When Hg3Cs2I8 (Cm, no. 8) is calculated with r2SCAN+D3, the formation enthalpy is -0.81 eV/atom.